DFT results

Task: estimate the HSE06 result for AlCaSi in No. 129.
Answer: electronic density of states near the Fermi level (within about 0.2 eV) 0.551 states/eV per atom

Task: estimate the HSE06 result for AlSc5N6 in No. 47.
Answer: theoretical Eg (direct) 1.196 eV

Q: What does PBEsol+SOC give for Cu2MnSiSe4 in I-42m?
A: The maximum local spin moment is 4.224 μB and the maximum absolute local orbital moment is 0.017 μB.

Q: What does r2SCAN give for Pd4LuLaBa2P4 in No. 12?
A: The mean atomic volume is 21.9 A^3/atom.